According to GFN1-xTB (tight binding), ordered Sn₀.₂₅Si₀.₇₅ (P3m1) has a volume of 24.1 Å³/atom.